Calculated properties

RhCsTe2 in R-3m, no. 166; DFT (PBEsol); bulk modulus B0 46 GPa
Sn3CdS4 in P4/mmm, no. 123; PET-OMat-S (machine-learned potential); bulk modulus B0 55 GPa
TaV2HfC4 in Pmm2, no. 25; PET-OMAD-S (machine-learned potential); bulk modulus B0 271 GPa
TaNbCrRu in P4mm; MACE-MPA-0 (machine-learned potential); bulk modulus B0 250 GPa
Li2Be2PAs in P4mm; DFT (PBEsol); bulk modulus B0 60 GPa
VNbO5 in P4/nmm, no. 129; DFT (PBEsol); bulk modulus B0 94 GPa
Al2CuZr in P4/mmm, no. 123; HISS; bulk modulus B0 117 GPa
Mg3BN3 in P4/mmm; HSE06 hybrid DFT; bulk modulus B0 125 GPa